Computed values

InGaZnO₄ (amorphous, quench rate = 270 K/ps), Zn atom (bonded to 3 O and 1 H; to 4 O without the defect; 1.76 Å from the defect) at an O vacancy holding one H (charge -1; as H on metal; the missing O was bonded to 1 In, 1 Ga and 2 Zn; nearest metals Ga at 1.9 Å, Zn at 2.1 Å, In at 2.3 Å, Ga at 2.4 Å and Zn at 2.5 Å) by HSE06 on r2SCAN geometries (remark: such values missed their lab check; a learned potential made the glass; metals trap two of the electrons, and in HSE06 such forms are almost never as stable as charge +1) -> quadrupole coupling C_Q of ⁶⁷Zn -16.4 MHz